Simulation summary

## CaIr3Si7 (R-3c), Ga at infinite dilution
DFT-r2SCAN results
remark: it replaces Si
enthalpy of solution at saturation: 0.42 eV
volume change: 3.0 Å³ per solute atom

## Mg3ZnO4 (Pmmm), O vacancy, site 2s at 0.5 0 0.24
r2SCAN with HSE06 band edges results
remark: further charges may be stable
number of unpaired electrons per defect of charge +2: 0.00
number of unpaired electrons per defect of charge +1: 1
number of unpaired electrons per defect of charge 0: 0.00

## wurtzite aluminium nitride, nearest-neighbor Ca_Al–V_N pair
PBE0 results
(+2/+1) charge transition level above the VBM: 1.89 eV
(+1/0) charge transition level above the VBM: 2.14 eV
acceptor ionization energy (0/-1): 4.99 eV
(-1/-2) charge transition level above the VBM: 5.61 eV

## RhSbP (P2_1/c), point defect O_P, under the most favorable growth conditions for the defect
r2SCAN with HSE06 band edges results
defect formation energy at the valence band maximum (q = +1): 2.25 eV
defect formation energy at the valence band maximum (q = 0): 2.68 eV
defect formation energy at the valence band maximum (q = -1): 3.12 eV

## Ca2AgSi3 (Fmmm), (010) surface, ending in AgSi3 over 2 Ca and, on the other side, ending in 2 Ca over AgSi3
DFT-r2SCAN results
surface energy averaged over both terminations: 1.21 J m-2
average isotropic surface stress (positive = tensile): 0.0 N/m

## BaSb2B2O7 (R32), point defect Sb_Ba
r2SCAN with HSE06 band edges results
remark: further charges may be stable
spectral width of the emission at T = 300 K (h⁺ capture, initial q = 0): 0.70 eV

## PbGe2Br6 (C2/m)
r2SCAN+rVV10 results
calculated monolayer bandgap Eg: 2.70 eV
calculated smallest direct gap of the isolated layer: 3.02 eV
calculated monolayer bandgap with SOC: 2.54 eV

## AlVO4 (C2/m), Si on Al's site
r2SCAN with HSE06 band edges results
remark: further charges may be stable
zero-phonon line (ZPL) for hole capture at q = 0: 3.01 eV
structural relaxation energy after a defect of charge 0 captures a hole: 0.73 eV
mean phonon energy of the q → q + 1 hole-capture transition with q = 0: 92 meV
lower limit of the Huang-Rhys parameter for hole capture at q = 0: 7.9
classical barrier for nonradiative hole capture in charge state 0: 1.80 eV
photoluminescence peak energy for radiative recombination of a valence-band hole with the defect in charge state 0: 2.29 eV

## ZnInGaO4 (IGZO) (Cmcm), point defect Li_Zn
r2SCAN with HSE06 band edges results
remark: further charges may be stable
number of unpaired electrons per defect of charge 0: 1
number of unpaired electrons per defect of charge -1: 0.00

## epsilon-bismuth sesquioxide (Pccn), point defect Fe_Bi
r2SCAN with HSE06 band edges results
no-phonon line energy for electron trapping by the defect in charge state +1: 2.01 eV
relaxation energy for electron capture in charge state +1: 1.10 eV
vertical emission energy for radiative electron capture by the +1 state: 0.91 eV
FWHM at 300 K of the luminescence from electron capture by a centre of charge +1: 0.67 eV

## BaFe2(PO4)2 (P1), (001) surface, Fe-terminated, with O beneath, from the bulk band edges
r2SCAN+U results
electron affinity: 2.27 eV

## Gd3YO6 (R-3), (14-50) surface, terminated by O (out of GdO), with O, Gd (out of GdO) and Gd4Y2O8 beneath
DFT-r2SCAN results
μ_loc (topmost Gd atoms): 6.74 μB